Simulation summary

At the ωB97X-D3(BJ) level, gaseous NMe⁺ (doublet, rearranged, cation of: methylnitrogen) shows a N-C distance of 1.227 Å.

At the GGA-PBEsol level, the hcp Ru(0001) / 3 atomic planes of Ta-terminated rock-salt TaN(111) / hcp Ru(0001) junction (listed from the bottom up, matched at 4:3:4 surface cells, strained by up to 0.3%, each crystal's close-packed rows turned from the last one's by 30° then 30°) (remark: the same calculation in r2SCAN missed its lab check; an idealized interface) shows a work of adhesion (between the TaN and the upper Ru) of 6.11 J/m².

According to harmonic transition-state theory on RPBE//rev-vdW-DF2, *CH3CH2CH2CH3 → *CH3CH2CH2CH2 + *H on the Al/Sc-terminated Al3Sc(111) facet has a log10 of the backward rate constant in s⁻¹ (300 °C, per site at unit coverages) of 3.2 and a log10 of the reaction probability per collision from the gas (300 °C) of -17.8.

According to HSE06-D3(BJ) on r²SCAN+rVV10 geometries, one Ne atom on free-standing pristine monolayer 1T-PtSe2 (remark: r2SCAN+rVV10 missed its lab check on the few such cases measured) has an adsorption energy (in its physisorption well, negative if bound) of -0.042 eV.

According to r²SCAN+rVV10, polar orthorhombic (Pca21) Hf0.5Zr0.5O2 with Cd on 3.12% of the cation sites and compensating vacancies on 1.56% of the O sites (stress-free, Zr16Hf15CdO63 SQS supercell, one configuration) (remark: not checked against measurements) has a lattice constant a of 5.250 Å, a lattice constant b of 5.042 Å and a lattice constant c of 5.082 Å.

At the r²SCAN+rVV10//rev-vdW-DF2 level, an adlayer of CH3O on Pt(111) (1.29 nm² cell) shows a mean formation energy per adsorbate (9.3 per nm², against CH4(g), H2O(g) and H2(g)) of 1.77 eV, a mean formation energy per adsorbate (10.1 per nm², against CH4(g), H2O(g) and H2(g)) of 1.89 eV and a mean formation energy per adsorbate (10.9 per nm², against CH4(g), H2O(g) and H2(g)) of 2.05 eV.

At the rev-vdW-DF2 on r²SCAN+rVV10 geometries level, one Sr atom on a free-standing 1H-MoS2 sheet with an isolated Mo vacancy (remark: not checked against measurements; leaving the opening costs more) shows a barrier to pass through the sheet from where it lands of 1.00 eV.

At the PW6B95-D3(BJ)//ωB97X-D3(BJ) level, the product complex of the gas-phase protolysis Ni(CH2CHCH2)Cp + CH3OH → Ni(CH3O)Cp + CH3CHCH2 (spin singlet) (remark: not checked against measurements) shows an enthalpy at 298 K relative to the separated reactants of 0.8 kJ/mol.

According to ωB97M-V//r²SCAN+rVV10, the reaction BH3(g) → BH2* + H* (dissociative adsorption; BH2 goes to the Ge atom and H to the Si atom) at the two atoms of one dimer (bare Si and bare Ge) on H-terminated Si(001)-(2×1) except at the reaction site (surface supercell of 2.36 nm²) (remark: r2SCAN+rVV10 missed its lab check on barriers) has an activation barrier (from the adsorbed state) of 0.02 eV and a transition-state energy (relative to the separated reactants) of -1.88 eV.

According to PBEsol (partly with r²SCAN force constants) + T-matrix and Boltzmann transport, the point defect Nb_{Mg} in MgO (magnesium oxide) (Fm-3m, #225) (defect conc. 1E20/cm³, zero charge, 3 unpaired e⁻) (remark: the same calculation in r2SCAN missed its lab check; leaves out scattering by the defect's spin or reorientation) has a reduction of the lattice thermal conductivity at 300 K of 26 % and an added thermal resistivity at 300 K of 6.5 m K/kW.

According to PBEsol ΔSCF on HSE06 geometries, a Ga atom (bonded to 3 N at 1.92 to 1.98 Å; 1.8 Å from the defect's centre; 0.8 Å into the GaN from the interface at the Ga face (0001) of GaN) at an N vacancy (charge 0; spin moment 1 μB; 1.4 Å into the GaN from the interface at the Ga face (0001) of GaN) in a stack of polar-oriented GaN with Si3N4 overlayers (remark: atoms' shifts narrowly missed their lab check; one small model of the interface) has an initial-state part of the Ga 2p shift (relative to the same atom without the defect) of 0.49 eV.

At the DD-r²SCAN level, Ir on Al's site in α-Al2O3 (R-3c) (net spin 3 μB at charge +3 and 2 μB at charge +2) (remark: such values missed their lab check) shows a vertical emission energy if radiative (electron capture at charge +3) of 8.11 eV and a vertical photoionization energy (hole release from charge +3) of 2.04 eV.

According to r2SCAN meta-GGA, wurtzite GaN with Mg on 4.17% of the cation sites and Zr on 4.17% of the cation sites (stress-free, one quasi-random Ga44Mg2Zr2N48 cell) (remark: not checked against measurements) has a static permittivity perpendicular to c (at fixed strain) of 9.87 and a static permittivity along c (at fixed strain) of 11.21.

According to CCSD(T)//ωB97M-V, the gas-phase reaction Se(NEt2)2 + NH3 → Se(NH2)(NEt2) + HNEt2 (remark: not checked against measurements; the barrier from the reactants' complex may be much higher) has an activation enthalpy at 298 K (one step, from separated reactants) of 135.9 kJ/mol.

At the detailed balance with unit sticking on r²SCAN+rVV10//rev-vdW-DF2 level, AlCpCl2 adsorbed on Al-terminated Al3Ti(110) (remark: the same calculation in rev-vdW-DF2 missed its lab check on binding energies) shows a log10 of the desorption rate constant in s⁻¹ (200 °C) of -4.5, a log10 of the desorption rate constant in s⁻¹ (300 °C) of -0.7 and a log10 of the desorption rate constant in s⁻¹ (400 °C) of 2.0.

At the DD-PBE0 level, amorphous InGaZnO4 with one O atom replaced by F (oxygen position formerly bound to gallium (1.83 Å) and indium (2.11, 2.18, 2.27 Å), electron chemical potential at the CBM, atomic references ½F2 and ½O2) (remark: a learned potential made the glass; not checked against measurements; one site in one model) shows a formation energy (charge +1) of -0.21 eV.